{"formula": "InGaZnO4", "sg": "P2/m", "case": "Zn on Ga's site next to Zn on Ga's site, Ga and Zn ordered in rows, charge -1, spin 1/2, about Cs symmetry, nucleus: Ga with 5 O at 1.88 to 2.03 Å, 4.0 Å from the atom with the most spin, mean of 2 alike", "xc": "HSE06", "remark": "the isotropic part lacks core polarization", "⁶⁹Ga principal hyperfine coupling constant (smallest in magnitude) [MHz]": -5.57, "⁶⁹Ga A-tensor eigenvalue of intermediate magnitude [MHz]": -6.92, "principal value of A(⁶⁹Ga) with the greatest magnitude [MHz]": -7.39}
{"formula": "GaN (gallium nitride)", "case": "Fe_i center, charge +3, spin 5/2, about C3v symmetry, nucleus: Ga with 4 N at 1.88 to 2.06 Å and 1 Fe at 2.54 Å, 2.54 Å from the atom with the most spin, mean of 3 alike", "xc": "HSE06", "remark": "the isotropic part lacks core polarization", "⁶⁹Ga principal hyperfine coupling constant (smallest in magnitude) [MHz]": -6.89, "⁶⁹Ga A-tensor eigenvalue of intermediate magnitude [MHz]": -6.98, "principal value of A(⁶⁹Ga) with the greatest magnitude [MHz]": -8.51}
{"formula": "β-gallium oxide", "sg": "C2/m, no. 12", "case": "F_O–V_Ga complex, charge +1, spin 3/2, on the Ga site with 4 O at a mean 1.84 Å and the O site with 3 Ga at a mean 1.91 Å, about Cs symmetry, nucleus: Ga with 6 O at 1.91 to 2.06 Å, 3.42 Å from the atom with the most spin, mean of 2 alike", "xc": "HSE06", "remark": "the ground state is unsure; the isotropic part lacks core polarization", "⁶⁹Ga principal hyperfine coupling constant (smallest in magnitude) [MHz]": -29.8, "⁶⁹Ga A-tensor eigenvalue of intermediate magnitude [MHz]": -31.2, "principal value of A(⁶⁹Ga) with the greatest magnitude [MHz]": -31.4}
{"formula": "zinc-blende GaAs", "sg": "F-43m", "case": "vacancy of Ga, charge -2, spin 1/2, about C3v symmetry, nucleus: Ga with 4 As at 2.43 to 2.48 Å, 4.61 Å from the atom with the most spin, mean of 6 alike", "xc": "HSE06", "remark": "sensitive to the k-mesh; rough, as it's sensitive to the k-mesh; the isotropic part lacks core polarization", "⁶⁹Ga principal hyperfine coupling constant (smallest in magnitude) [MHz]": -8.12, "⁶⁹Ga A-tensor eigenvalue of intermediate magnitude [MHz]": -8.47, "principal value of A(⁶⁹Ga) with the greatest magnitude [MHz]": -8.85}